gaseous Hf(OMe)4(AsH3), name: (arsine)tetramethoxohafnium; ωB97M-V//ωB97X-D3(BJ); As 4p share of the extra electron's orbital in the rearranged anion 56 %; H 1s share of the extra electron's orbital in the rearranged anion 25 %; Hf 5d share of the extra electron's orbital in the rearranged anion 9 %; O 2p share of the extra electron's orbital in the rearranged anion 4 %; root-mean-square radius of the extra electron's orbital in the rearranged anion 2.1 Å